r²SCAN+D3(BJ)-ATM predicts that LaAg2Al2 (P4/nmm) has a DOS within ~0.2 eV of EF of 0.584 states/eV per atom. LDA predicts that the Ge3C (11-20) surface (R-3m) (7.3 Å thick film) has a DOS within ~0.2 eV of EF of 0.371 states/eV per atom. LDA predicts that the (10-11) surface of Hf2Zr3N4 (P-3m1) (5.4 Å film) has a DOS within ~0.2 eV of EF of 0.604 states/eV per atom. mBEEF predicts that a (10-11)-cut slab of VB2 (thickness of about 8 Å, with substitution of the outermost V by Ta) has a DOS within ~0.2 eV of EF of 0.274 states/eV per atom.